DFT results

At the RPBE//rev-vdW-DF2 level, the bond scission of adsorbed CH₃NH that gives CH₃N* and H* on molybdenum (321) (remark: not checked against measurements) shows a reaction energy relative to isolated adsorbed species, without coadsorbate interactions of -0.37 eV. At the RPBE//rev-vdW-DF2 level, the reaction Al(acac)I2* → Al(acac)I* + I* on Al-terminated θ-CuAl2(001) (acac: acetylacetonate) (remark: this method puts whole depositions too far uphill; an adsorbate has partly split; the surface itself rearranges) shows a reaction energy relative to isolated adsorbed species, without coadsorbate interactions of -0.22 eV.